{"formula": "Sc₃Ir₂Cd₃", "sg": "No. 189", "xc": "DFT-r2SCAN", "bulk modulus K [GPa]": 106}
{"formula": "D019 Ti₃Sn", "sg": "No. 194", "case": "-2% equibiaxial strain in (0001)", "xc": "PET-OMAD-S (machine-learned potential)", "energy difference ΔE with respect to the unstrained lattice [meV atom⁻¹]": 10.38, "half-trace of the in-plane stress tensor (compression negative) [GPa]": -5.373}
{"formula": "Ca₄SSe₃", "sg": "No. 166", "xc": "DFT-HSE06", "remark": "doubtful: it includes the strain energy of another functional's geometry", "enthalpy of formation [eV per atom]": -2.23}
{"formula": "K2AlF6", "sg": "P-3m1", "case": "at 15 GPa", "xc": "DFT-r2SCAN", "bulk modulus K [GPa]": 113}